Relaxed structures from a DFT study of these cases:
- interstitial C in Al3Sc (Pm-3m)
- interstitial C next to a vacancy of Sc in Al3Sc (Pm-3m)
- interstitial C next to a vacancy of Al in Al3Sc (Pm-3m)

They can include metastable forms and reference structures, such as a clean host or a free molecule. Learned potentials proposed many of the starting structures, and made any amorphous part.

A periodic cell (Al162CSc54), relaxed in r2SCAN:
217
Lattice="12.2612 0 12.2612 0 12.2612 12.2612 -12.2612 0 12.2612" pbc="T T T"
Al -2.028 0 2.044
C 0 0 2.044
Al 2.028 0 2.044
Al 0 2.028 2.044
Sc -4.069 0 4.091
Sc 4.069 0 4.091
Al -2.063 2.063 4.126
Al 2.063 2.063 4.126
Sc 0 4.069 4.091
Sc 0 0 4.215
Al -6.128 0 6.129
Al 6.128 0 6.129
Al -4.092 2.045 6.139
Al 4.092 2.045 6.139
Al -2.045 4.092 6.139
Al 2.045 4.092 6.139
Al 0 6.128 6.129
Al -2.069 0 6.177
Al 2.069 0 6.177
Al 0 2.069 6.177
Sc -4.095 0 8.188
Sc 0 0 8.177
Sc 4.095 0 8.188
Al -2.047 2.047 8.19
Al 2.047 2.047 8.19
Sc -4.089 4.089 8.179
Sc 0 4.095 8.188
Sc 4.089 4.089 8.179
Al -6.134 0 10.219
Al -2.045 0 10.227
Al 2.045 0 10.227
Al 6.134 0 10.219
Al -4.09 2.045 10.225
Al 0 2.045 10.227
Al 4.09 2.045 10.225
Al -6.13 4.089 10.217
Al -2.045 4.09 10.225
Al 2.045 4.09 10.225
Al 6.13 4.089 10.217
Al -4.089 6.13 10.217
Al 0 6.134 10.219
Al 4.089 6.13 10.217
Sc -8.192 0 12.257
Sc -4.096 0 12.267
Sc 0 0 12.267
Sc 4.096 0 12.267
Sc 8.192 0 12.257
Al -6.137 2.044 12.263
Al -2.045 2.045 12.266
Al 2.045 2.045 12.266
Al 6.137 2.044 12.263
Sc -8.17 4.092 12.26
Sc -4.088 4.088 12.261
Sc 0 4.096 12.267
Sc 4.088 4.088 12.261
Sc 8.17 4.092 12.26
Al -6.131 6.131 12.261
Al -2.044 6.137 12.263
Al 2.044 6.137 12.263
Al 6.131 6.131 12.261
Sc -4.092 8.17 12.26
Sc 0 8.192 12.257
Sc 4.092 8.17 12.26
Al -6.157 0 14.305
Al -2.049 0 14.305
Al 2.049 0 14.305
Al 6.157 0 14.305
Al -4.09 2.047 14.305
Al 0 2.049 14.305
Al 4.09 2.047 14.305
Al -8.196 2.055 14.305
Al 8.196 2.055 14.305
Al -10.206 4.065 14.305
Al -6.129 4.087 14.305
Al -2.047 4.09 14.305
Al 2.047 4.09 14.305
Al 6.129 4.087 14.305
Al 10.206 4.065 14.305
Al -8.174 6.132 14.305
Al -4.087 6.129 14.305
Al 4.087 6.129 14.305
Al 8.174 6.132 14.305
Al 0 6.157 14.305
Al -6.132 8.174 14.305
Al -2.055 8.196 14.305
Al 2.055 8.196 14.305
Al 6.132 8.174 14.305
Al -4.065 10.206 14.305
Al 0 10.234 14.305
Al 4.065 10.206 14.305
Sc -4.096 0 16.343
Sc 0 0 16.342
Sc 4.096 0 16.343
Al -6.137 2.044 16.346
Al -2.045 2.045 16.344
Al 2.045 2.045 16.344
Al 6.137 2.044 16.346
Sc -8.17 4.092 16.349
Sc -4.088 4.088 16.348
Sc 0 4.096 16.343
Sc 4.088 4.088 16.348
Sc 8.17 4.092 16.349
Al -10.217 6.125 16.346
Al -6.131 6.131 16.349
Al -2.044 6.137 16.346
Al 2.044 6.137 16.346
Al 6.131 6.131 16.349
Al 10.217 6.125 16.346
Sc -8.173 8.173 16.348
Sc -4.092 8.17 16.349
Sc 4.092 8.17 16.349
Sc 8.173 8.173 16.348
Al -6.125 10.217 16.346
Al 6.125 10.217 16.346
Sc 0 8.192 16.353
Al -2.063 10.198 16.387
Al 2.063 10.198 16.387
Al -2.045 0 18.383
Al 2.045 0 18.383
Al -4.09 2.045 18.385
Al 0 2.045 18.383
Al 4.09 2.045 18.385
Al -6.13 4.089 18.393
Al -2.045 4.09 18.385
Al 2.045 4.09 18.385
Al 6.13 4.089 18.393
Al -8.172 6.131 18.393
Al -4.089 6.13 18.393
Al 0 6.134 18.391
Al 4.089 6.13 18.393
Al 8.172 6.131 18.393
Al -6.131 8.172 18.393
Al -2.045 8.17 18.401
Al 2.045 8.17 18.401
Al 6.131 8.172 18.393
Al -4.092 10.216 18.401
Al 0 10.192 18.438
Al 4.092 10.216 18.401
Sc -4.095 0 20.422
Sc 0 0 20.433
Sc 4.095 0 20.422
Al -6.131 2.046 20.435
Al -2.047 2.047 20.42
Al 2.047 2.047 20.42
Al 6.131 2.046 20.435
Sc -4.089 4.089 20.431
Sc 0 4.095 20.422
Sc 4.089 4.089 20.431
Al -10.215 6.131 20.435
Al -6.131 6.131 20.435
Al -2.046 6.131 20.435
Al 2.046 6.131 20.435
Al 6.131 6.131 20.435
Al 10.215 6.131 20.435
Sc -8.172 8.172 20.431
Sc -4.089 8.172 20.44
Sc 0 8.166 20.449
Sc 4.089 8.172 20.44
Sc 8.172 8.172 20.431
Al -6.131 10.215 20.435
Al 6.131 10.215 20.435
Al -2.047 10.215 20.451
Al 2.047 10.215 20.451
Al -2.069 0 22.433
Al 2.069 0 22.433
Al 0 2.069 22.433
Al -4.092 2.045 22.47
Al 4.092 2.045 22.47
Al -2.045 4.092 22.47
Al 2.045 4.092 22.47
Al -4.089 6.131 22.478
Al 0 6.128 22.48
Al 4.089 6.131 22.478
Al -10.216 8.17 22.47
Al -6.13 8.172 22.478
Al -2.045 8.171 22.486
Al 2.045 8.171 22.486
Al 6.13 8.172 22.478
Al 10.216 8.17 22.47
Al -8.17 10.216 22.47
Al -4.09 10.216 22.486
Al 0 10.217 22.488
Al 4.09 10.216 22.486
Al 8.17 10.216 22.47
Sc 0 0 24.395
Al -2.063 2.063 24.483
Al 2.063 2.063 24.483
Sc 0 4.069 24.518
Al -2.044 6.125 24.525
Al 2.044 6.125 24.525
Sc -4.088 8.173 24.522
Sc 0 8.165 24.528
Sc 4.088 8.173 24.522
Al -10.198 10.198 24.483
Al -6.137 10.217 24.525
Al -2.045 10.216 24.527
Al 2.045 10.216 24.527
Al 6.137 10.217 24.525
Al 10.198 10.198 24.483
Al 0 6.104 26.566
Al -2.047 8.171 26.566
Al 2.047 8.171 26.566
Al -4.09 10.214 26.566
Al 0 10.212 26.566
Al 4.09 10.214 26.566
Sc 0 8.165 28.604
Al -2.045 10.216 28.605
Al 2.045 10.216 28.605
Al -2.045 8.171 30.646
Al 2.045 8.171 30.646
Al -4.09 10.216 30.646
Al 0 10.217 30.644
Al 4.09 10.216 30.646
Sc 0 8.166 32.683
Al -2.047 10.215 32.681
Al 2.047 10.215 32.681
Al 0 10.192 34.694

A periodic cell (Al162CSc53), relaxed in r2SCAN:
216
Lattice="12.2612 0 12.2612 0 12.2612 12.2612 -12.2612 0 12.2612" pbc="T T T"
Al 0 1.935 1.984
Al -2.049 0.002 6.126
Al 2.049 0.002 6.126
Al -4.086 2.042 6.133
Al 0 2.045 6.105
Al 4.086 2.042 6.133
Al -2.042 4.083 6.123
Al 2.042 4.083 6.123
Al 0 6.129 6.127
Sc 0 0.005 8.163
Al -6.128 2.042 8.175
Al -2.047 2.045 8.172
Al 2.047 2.045 8.172
Al 6.128 2.042 8.175
Sc 0 4.083 8.167
Al -2.042 6.128 8.175
Al 2.042 6.128 8.175
Sc 0 8.174 8.174
Al -6.135 0.002 10.212
Al -2.045 0.004 10.216
Al 2.045 0.004 10.216
Al 6.135 0.002 10.212
Al -4.089 2.045 10.214
Al 0 2.046 10.213
Al 4.089 2.045 10.214
Al -6.138 4.083 10.219
Al -2.045 4.087 10.216
Al 2.045 4.087 10.216
Al 6.138 4.083 10.219
Al -4.087 6.128 10.219
Al 0 6.136 10.216
Al 4.087 6.128 10.219
Al -2.034 8.187 10.228
Al 2.034 8.187 10.228
Sc -4.098 0.005 12.261
Sc 0 0.007 12.261
Sc 4.098 0.005 12.261
Al -10.277 1.935 12.261
Al 10.277 1.935 12.261
Al -6.156 2.045 12.261
Al -2.048 2.046 12.261
Al 2.048 2.046 12.261
Al 6.156 2.045 12.261
Sc -4.094 4.083 12.261
Sc 0 4.09 12.261
Sc 4.094 4.083 12.261
Al -6.134 6.129 12.261
Al -2.045 6.136 12.261
Al 2.045 6.136 12.261
Al 6.134 6.129 12.261
Sc -4.087 8.174 12.261
Sc 0 8.176 12.261
Sc 4.087 8.174 12.261
Al -6.135 0.002 14.31
Al -2.045 0.004 14.306
Al 2.045 0.004 14.306
Al 6.135 0.002 14.31
Al -8.205 2.028 14.308
Al -4.089 2.045 14.308
Al 0 2.046 14.31
Al 4.089 2.045 14.308
Al 8.205 2.028 14.308
Al -6.138 4.083 14.303
Al -2.045 4.087 14.307
Al 2.045 4.087 14.307
Al 6.138 4.083 14.303
Al -4.087 6.128 14.303
Al 0 6.136 14.306
Al 4.087 6.128 14.303
Al -6.129 8.173 14.305
Al -2.034 8.187 14.295
Al 2.034 8.187 14.295
Al 6.129 8.173 14.305
Al -4.085 10.22 14.303
Al 4.085 10.22 14.303
Al 0 10.278 14.253
Al -2.035 12.217 14.296
Al 2.035 12.217 14.296
Al -10.215 2.028 16.317
Al -6.128 2.042 16.348
Al 6.128 2.042 16.348
Al 10.215 2.028 16.317
Sc -8.176 4.078 16.347
Sc -4.089 4.088 16.35
Sc 4.089 4.088 16.35
Sc 8.176 4.078 16.347
Al -6.13 6.129 16.346
Al -2.042 6.128 16.348
Al 2.042 6.128 16.348
Al 6.13 6.129 16.346
Sc -8.175 8.171 16.348
Sc -4.08 8.175 16.341
Sc 0 8.174 16.348
Sc 4.08 8.175 16.341
Sc 8.175 8.171 16.348
Al -6.132 10.212 16.349
Al -2.042 10.22 16.347
Al 2.042 10.22 16.347
Al 6.132 10.212 16.349
Sc 0 0.005 16.36
Al -2.047 2.045 16.35
Al 2.047 2.045 16.35
Sc 0 4.083 16.355
Sc 0 12.25 16.358
Sc -4.1 12.257 16.361
Sc 4.1 12.257 16.361
Al -2.049 0.002 18.397
Al 2.049 0.002 18.397
Al -4.086 2.042 18.389
Al 0 2.045 18.417
Al 4.086 2.042 18.389
Al -6.131 4.086 18.392
Al -2.042 4.083 18.399
Al 2.042 4.083 18.399
Al 6.131 4.086 18.392
Al -8.177 6.129 18.392
Al -4.084 6.129 18.392
Al 0 6.129 18.395
Al 4.084 6.129 18.392
Al 8.177 6.129 18.392
Al -10.217 8.173 18.393
Al -6.131 8.171 18.392
Al -2.044 8.173 18.39
Al 2.044 8.173 18.39
Al 6.131 8.171 18.392
Al 10.217 8.173 18.393
Al -8.173 10.212 18.391
Al -4.088 10.212 18.393
Al 0 10.216 18.389
Al 4.088 10.212 18.393
Al 8.173 10.212 18.391
Al -6.131 12.256 18.392
Al 6.131 12.256 18.392
Sc -8.173 4.088 20.434
Sc -4.086 4.078 20.437
Sc 4.086 4.078 20.437
Sc 8.173 4.088 20.434
Al -6.131 6.129 20.438
Al -2.041 6.131 20.435
Al 2.041 6.131 20.435
Al 6.131 6.129 20.438
Sc -8.181 8.175 20.442
Sc -4.087 8.171 20.436
Sc 0 8.184 20.429
Sc 4.087 8.171 20.436
Sc 8.181 8.175 20.442
Al -10.219 10.22 20.437
Al -6.129 10.212 20.435
Al -2.045 10.22 20.435
Al 2.045 10.22 20.435
Al 6.129 10.212 20.435
Al 10.219 10.22 20.437
Sc -8.161 12.257 20.422
Sc -4.088 12.258 20.435
Sc 4.088 12.258 20.435
Sc 8.161 12.257 20.422
Al -2.046 2.028 20.467
Al 2.046 2.028 20.467
Sc 0 4.079 20.461
Al 0 1.935 22.538
Al -4.056 2.028 22.476
Al 4.056 2.028 22.476
Al -2.051 4.107 22.471
Al 2.051 4.107 22.471
Al -4.087 6.131 22.481
Al 4.087 6.131 22.481
Al 0 6.161 22.463
Al -6.132 8.173 22.479
Al -2.045 8.183 22.478
Al 2.045 8.183 22.478
Al 6.132 8.173 22.479
Al -8.176 10.22 22.48
Al -4.088 10.22 22.477
Al 0 10.225 22.478
Al 4.088 10.22 22.477
Al 8.176 10.22 22.48
Al -10.226 12.217 22.487
Al 10.226 12.217 22.487
C 0 1.934 24.522
Sc -4.062 4.079 24.522
Sc 4.062 4.079 24.522
Sc 0 4.17 24.522
Al -2.06 6.161 24.522
Al 2.06 6.161 24.522
Sc -4.093 8.184 24.522
Sc 0 8.173 24.522
Sc 4.093 8.184 24.522
Al -6.134 10.216 24.522
Al -2.044 10.225 24.522
Al 2.044 10.225 24.522
Al 6.134 10.216 24.522
Al -10.269 10.278 24.522
Al 10.269 10.278 24.522
Sc -8.165 12.25 24.522
Sc 8.165 12.25 24.522
Al -2.051 4.107 26.574
Al 2.051 4.107 26.574
Al -4.087 6.131 26.564
Al 4.087 6.131 26.564
Al 0 6.161 26.582
Al -2.045 8.183 26.567
Al 2.045 8.183 26.567
Al -4.088 10.22 26.567
Al 0 10.225 26.567
Al 4.088 10.22 26.567
Sc 0 4.079 28.584
Al -2.041 6.131 28.61
Al 2.041 6.131 28.61
Sc 0 8.184 28.616
Al -2.045 10.22 28.61
Al 2.045 10.22 28.61
Sc -4.088 12.258 28.61
Sc 4.088 12.258 28.61
Al 0 10.216 30.656
Sc 0 12.25 32.687
Al 0 10.278 34.792

A periodic cell (Al161CSc54), relaxed in r2SCAN:
216
Lattice="12.2612 0 12.2612 0 12.2612 12.2612 -12.2612 0 12.2612" pbc="T T T"
Sc -4.057 0.006 4.08
Sc 4.057 0.006 4.08
Al -2.045 2.073 4.13
Al 2.045 2.073 4.13
Sc 0 4.092 4.102
Al -4.08 2.047 6.132
Al 4.08 2.047 6.132
Al 0 2.065 6.135
Al 0 6.134 6.134
Sc -4.097 0.001 8.188
Sc 0 0.003 8.168
Sc 4.097 0.001 8.188
Al -2.048 2.045 8.184
Al 2.048 2.045 8.184
Sc -4.09 4.087 8.18
Sc 0 4.091 8.18
Sc 4.09 4.087 8.18
Al -6.137 0.003 10.224
Al -2.044 0 10.224
Al 2.044 0 10.224
Al 6.137 0.003 10.224
Al -4.087 2.044 10.225
Al 0 2.043 10.22
Al 4.087 2.044 10.225
Al -6.132 4.088 10.219
Al -2.045 4.088 10.222
Al 2.045 4.088 10.222
Al 6.132 4.088 10.219
Al -4.088 6.13 10.216
Al 0 6.128 10.216
Al 4.088 6.13 10.216
Sc 0 8.174 12.247
Sc -8.204 0.006 12.268
Sc -4.095 0 12.267
Sc 0 0.001 12.266
Sc 4.095 0 12.267
Sc 8.204 0.006 12.268
Al -6.136 2.045 12.266
Al -2.045 2.044 12.265
Al 2.045 2.044 12.265
Al 6.136 2.045 12.266
Sc -8.166 4.095 12.261
Sc -4.087 4.089 12.261
Sc 0 4.091 12.264
Sc 4.087 4.089 12.261
Sc 8.166 4.095 12.261
Al -6.131 6.131 12.26
Al -2.045 6.132 12.263
Al 2.045 6.132 12.263
Al 6.131 6.131 12.26
Sc -4.093 8.167 12.261
Sc 4.093 8.167 12.261
Al -6.159 0.001 14.305
Al -2.048 0 14.305
Al 2.048 0 14.305
Al 6.159 0.001 14.305
Al -10.301 0.123 14.305
Al 10.301 0.123 14.305
Al -4.092 2.046 14.305
Al 0 2.047 14.305
Al 4.092 2.046 14.305
Al -8.178 2.065 14.305
Al 8.178 2.065 14.305
Al -10.238 4.026 14.305
Al 10.238 4.026 14.305
Al -6.125 4.091 14.305
Al -2.045 4.087 14.305
Al 2.045 4.087 14.305
Al 6.125 4.091 14.305
Al -4.088 6.127 14.305
Al 0 6.144 14.305
Al 4.088 6.127 14.305
Al -2.049 8.19 14.305
Al 2.049 8.19 14.305
Al -4.037 10.218 14.305
Al 0 10.166 14.305
Al 4.037 10.218 14.305
C 0 12.164 14.305
Sc -4.095 0 16.342
Sc 0 0.001 16.343
Sc 4.095 0 16.342
Al -6.136 2.045 16.344
Al -2.045 2.044 16.345
Al 2.045 2.044 16.345
Al 6.136 2.045 16.344
Sc -8.166 4.095 16.348
Sc -4.087 4.089 16.349
Sc 0 4.091 16.346
Sc 4.087 4.089 16.349
Sc 8.166 4.095 16.348
Al -10.217 6.125 16.343
Al -6.131 6.131 16.349
Al -2.045 6.132 16.347
Al 2.045 6.132 16.347
Al 6.131 6.131 16.349
Al 10.217 6.125 16.343
Sc -8.171 8.175 16.347
Sc -4.093 8.167 16.349
Sc 4.093 8.167 16.349
Sc 8.171 8.175 16.347
Al -6.119 10.221 16.343
Al 6.119 10.221 16.343
Sc 0 8.174 16.363
Al -2.062 10.19 16.388
Al 2.062 10.19 16.388
Sc 0 12.236 16.442
Al -6.137 0.003 18.386
Al -2.044 0 18.385
Al 2.044 0 18.385
Al 6.137 0.003 18.386
Al -4.087 2.044 18.385
Al 0 2.043 18.39
Al 4.087 2.044 18.385
Al -10.214 4.097 18.4
Al -6.132 4.088 18.39
Al -2.045 4.088 18.387
Al 2.045 4.088 18.387
Al 6.132 4.088 18.39
Al 10.214 4.097 18.4
Al -8.171 6.131 18.392
Al -4.088 6.13 18.393
Al 0 6.128 18.394
Al 4.088 6.13 18.393
Al 8.171 6.131 18.392
Al -6.13 8.174 18.392
Al -2.048 8.167 18.402
Al 2.048 8.167 18.402
Al 6.13 8.174 18.392
Al -4.091 10.219 18.398
Al 0 10.187 18.433
Al 4.091 10.219 18.398
Al -2.069 12.259 18.431
Al 2.069 12.259 18.431
Sc -4.097 0.001 20.422
Sc 0 0.003 20.441
Sc 4.097 0.001 20.422
Al -6.131 2.046 20.435
Al -2.048 2.045 20.425
Al 2.048 2.045 20.425
Al 6.131 2.046 20.435
Sc -4.09 4.087 20.43
Sc 0 4.091 20.43
Sc 4.09 4.087 20.43
Al -10.215 6.13 20.435
Al -6.131 6.131 20.435
Al -2.047 6.13 20.435
Al 2.047 6.13 20.435
Al 6.131 6.131 20.435
Al 10.215 6.13 20.435
Sc -8.171 8.175 20.431
Sc -4.09 8.175 20.44
Sc 0 8.166 20.447
Sc 4.09 8.175 20.44
Sc 8.171 8.175 20.431
Al -6.131 10.217 20.435
Al -2.047 10.216 20.448
Al 2.047 10.216 20.448
Al 6.131 10.217 20.435
Al -4.08 2.047 22.478
Al 4.08 2.047 22.478
Al 0 2.065 22.474
Al -2.048 4.097 22.47
Al 2.048 4.097 22.47
Al -4.09 6.131 22.479
Al 0 6.134 22.476
Al 4.09 6.131 22.479
Al -10.213 8.167 22.469
Al -6.131 8.174 22.479
Al -2.045 8.173 22.485
Al 2.045 8.173 22.485
Al 6.131 8.174 22.479
Al 10.213 8.167 22.469
Al -8.17 10.219 22.473
Al -4.091 10.218 22.487
Al 0 10.217 22.486
Al 4.091 10.218 22.487
Al 8.17 10.219 22.473
Al -2.045 2.073 24.48
Al 2.045 2.073 24.48
Sc 0 4.092 24.507
Al -2.044 6.125 24.528
Al 2.044 6.125 24.528
Sc -4.09 8.175 24.524
Sc 0 8.163 24.529
Sc 4.09 8.175 24.524
Al -10.199 10.19 24.483
Al -6.142 10.221 24.528
Al -2.044 10.217 24.526
Al 2.044 10.217 24.526
Al 6.142 10.221 24.528
Al 10.199 10.19 24.483
Al -4.077 6.127 26.566
Al 0 6.092 26.566
Al 4.077 6.127 26.566
Al -6.131 8.178 26.566
Al -2.045 8.173 26.566
Al 2.045 8.173 26.566
Al 6.131 8.178 26.566
Al -4.09 10.216 26.566
Al 0 10.213 26.566
Al 4.09 10.216 26.566
Sc 0 8.163 28.603
Al -2.044 10.217 28.606
Al 2.044 10.217 28.606
Al -2.045 8.173 30.647
Al 2.045 8.173 30.647
Al -4.091 10.218 30.645
Al 0 10.217 30.646
Al 4.091 10.218 30.645
Sc 0 8.166 32.685
Al -2.047 10.216 32.684
Al 2.047 10.216 32.684
Al 0 10.187 34.699
Al -2.069 12.259 34.701
Al 2.069 12.259 34.701
Sc 0 12.236 36.69
